Computed values

[DFT-PBEsol] germanium (Fd-3m), ordered alloy with sulfur at a site fraction x = 1/16 on the germanium sublattice, neutral Ge15S cell of symmetry F-43m, in shear on (111) along [11-2], other stresses relaxed (remark: not checked against measurements; earlier instabilities weren't tested): solute-induced relative change in the ideal shear strength (ISS) of the host = -32.1 %